Calculated properties

formula	symmetry	system	method	remark	result
Zr2PtCu	Amm2	-	r2SCAN	-	volume 18 A^3/atom
YSc2Au4Si4	Immm	-	r2SCAN	-	electric field gradient (EFG) Vzz at gold nuclei -7.53 ×10²¹ V/m²; electric field gradient asymmetry η at the gold nucleus 0.56; magnitude of the Au quadrupole coupling constant 99.5 MHz; Au NQR frequency ν_NQR (highest line) 52.3 MHz
Y6RhTe2	Pnma	-	r2SCAN+rVV10	-	electric field gradient (EFG) Vzz at rhodium nuclei 10.4 ×10²¹ V/m²; electric field gradient asymmetry η at the rhodium nucleus 0.45
AuI	P4_2/ncm	-	r2SCAN + spin-orbit coupling	-	intrinsic Seebeck coefficient at 900 K 1 μV/K
KHgIBr2	P2_1/m	-	r2SCAN+rVV10	-	magnitude of the Hg quadrupole coupling constant 247 MHz; Hg NQR frequency ν_NQR (highest line) 138 MHz
dolomite CaMg(CO3)2	R-3	interstitial Ca, in the growth that favours it most	r2SCAN with HSE06 band edges	further charges may be stable	defect formation enthalpy with the Fermi energy at midgap 5.13 eV
C14H15Cl2N3Zn	P-1	-	r2SCAN+rVV10 shifted to the HSE06 gap	-	direct contribution to the absorption coefficient at 589 nm 13 per μm
Rb6OBr3	R-3c	-	HSE06	-	computed Eg 0.7 eV
beta-B2O3	-	C atom occupying an O lattice site (C(O)), 8b (0.21 0.13 0.35), allowed μi giving the lowest defect E_form	r2SCAN with HSE06 band edges	further charges may be stable	E_form at the VBM (q = +3) -0.41 eV
Li4AlOsO6	C2	-	r2SCAN	-	magnitude of the Os quadrupole coupling constant 126 MHz; Os NQR frequency ν_NQR (highest line) 64.1 MHz
SiS	Cmc2_1	-	r2SCAN+rVV10 shifted to the HSE06 gap	-	direct contribution to the absorption coefficient at 589 nm 4.5 per μm
La4SbAs2	Cmcm	-	r2SCAN+rVV10	-	volume 32 A^3/atom
KHgBrF2	P2_1/m	-	r2SCAN+rVV10	-	electric field gradient (EFG) Vzz at mercury nuclei -25.5 ×10²¹ V/m²; electric field gradient asymmetry η at the mercury nucleus 0.84
Tb2Co(SO4)2(TeO3)2	P-1	300 K	r2SCAN+U	-	lattice thermal conductivity 2.3 W/m-K; lattice thermal conductivity κ_pure of isotopically pure material 2.3 W/m-K; lattice thermal conductivity at a grain size of 100 nm 1.8 W/m-K; lattice contribution to the thermal diffusivity 1.1 mm²/s; anharmonic linewidth/frequency (heat-capacity-weighted, %) 2.2
V2MoMn	P4/mmm	-	r2SCAN	-	lowest spin-wave speed c_min 110 km/s
AgCu2SbS4	I-42m	-	GW (G0W0 from HSE06)	-	computed minimum vertical gap between the valence and conduction bands 0.86 eV
Na3In3IrO8	R-3m	193Ir Mössbauer spectrum	r2SCAN	-	ΔEQ(Ir) 6.22 mm/s; electric field gradient (EFG) Vzz at iridium nuclei 40.3 ×10²¹ V/m²; electric field gradient asymmetry η at the iridium nucleus 0.00
La4RuCd	F-43m	-	r2SCAN	-	electron population outside the atomic regions per formula unit 0.10
BaCa4Au4	P4_2/n	-	r2SCAN	-	electric field gradient (EFG) Vzz at gold nuclei -19.2 ×10²¹ V/m²; electric field gradient asymmetry η at the gold nucleus 0.37; magnitude of the Au quadrupole coupling constant 254 MHz; Au NQR frequency ν_NQR (highest line) 130 MHz
Fe3Co2Ni3	Immm	-	r2SCAN + spin-orbit coupling	-	Co orbital magnetic moment (spin quantization axis along b) 0.076 Bohr magnetons
NaNdTiO4	P4/nmm	-	GW (G0W0 from r2SCAN)	4f levels left out	computed minimum vertical gap between the valence and conduction bands 4.74 eV
BaFeB	P4/nmm	-	r2SCAN + spin-orbit coupling	-	MAE density 0.42 MJ/m³; MAE 0.17 meV per magnetic atom
Ca3NiCu	P2_1/m	-	r2SCAN	-	magnitude of the Cu quadrupole coupling constant 7.89 MHz; Cu NQR frequency ν_NQR (highest line) 3.97 MHz
Li4SnOsO6	C2	-	r2SCAN	-	electron density-of-states effective mass 4.8 m_e; 300 K effective density of conduction-band states NC 2.7e+20 per cm³; energy of the next same-spin conduction band above the lowest conduction band 0.00 eV; separation between Ec↑ and Ec↓ 1.65 eV; hole effective mass mh* 9.7 m_e; hole DOS effective mass 10 m_e